In₂Mg₂Te₅ in P1, no. 1 by GGA-PBE => energy of formation -0.56 eV per atom
GdCa₂NaTe₄ in I4/mmm, no. 139 by r²SCAN => energy of formation -1.72 eV per atom
ThLaPS₃ in P2₁/m, no. 11 by r²SCAN => energy of formation -2.05 eV per atom
ZnS in R-3m by r2SCAN+rVV10 => energy of formation -0.81 eV per atom [expt.: ZnS (cubic, F-43m): formation enthalpy = -205.2 kJ/mol, or -1.063 eV/atom (298 K)]
Al₃LaCa₂ in Cmcm, no. 63 by GGA-PBE => energy of formation -0.28 eV per atom
Co3AuN in Pm-3m by GGA-PBE => energy of formation 0.04 eV per atom
TaBe4C3 in P3m1 by r²SCAN => energy of formation -0.33 eV per atom
Al₇Pt₂Rh₄ in R-3m, no. 166 by GGA-PBE => energy of formation -1.04 eV per atom
Sr₂Ga₂B₄O₁₁ in P-1, no. 2 by r²SCAN => energy of formation -2.66 eV per atom
SnTi₄B₄S in P-6m2, no. 187 by GGA-PBE => energy of formation -1.00 eV per atom
BaAg2Te2 in I4/mmm by HSEsol => energy of formation -0.92 eV per atom
LaLi₈C in C2/m, no. 12, non-spin-polarized by r²SCAN => energy of formation -0.03 eV per atom